Calculated properties

A surface N atom (bonded to 3 Ga, and to Mo of the adsorbate; 0.1 Å above the adsorbate-free surface's top heavy atom) beside intact adsorbed MoF6 on bare (10$\bar{1}$0) face of GaN (1.01 nm⁻² coverage) was studied in r²SCAN+rVV10, where its smallest bond length d(N–Ga) equals 2.04 Å, its maximum bond distance r$_{max}$(N–Ga) equals 2.05 Å and its r(N_surf–Mo_ads) equals 1.87 Å.